Simulation summary

[transition-state theory on optB88-vdW//r²SCAN+rVV10 (no better than guessing on published processes)] bare TiN(100) versus amorphous SiO2 with 4.1 OH per nm², initial uptake of (1-ethyl-1,4-cyclohexadiene)(ethylbenzene)ruthenium after the inhibitor ethanol (100 Pa; a layer with a one-molecule gap in each cell wherever it stays), precursor at 10 Pa (remark: r2SCAN+rVV10 missed its lab check on sticking probabilities; first steps on ideal surfaces, not a film's selectivity; one patch of a glass that a learned potential made; the limits are for a further step that takes 1 s or no time; the reference surface relaxed to a lower form; the slab has a lower form; this approach missed its lab check on selectivity; uptake on SiO2 is rough; uptake on TiN(100) may be too low): lower bound of log10 of the TiN(100)-to-SiO₂ uptake-rate ratio at 250 °C = -36.1, lower bound of log10 of the TiN(100)-to-SiO₂ uptake-rate ratio at 350 °C = -31.1, upper limit of log10 of the uptake rate on TiN(100) over that on SiO₂ at 250 °C = -31.6, upper limit of log10 of the uptake rate on TiN(100) over that on SiO₂ at 350 °C = -25.3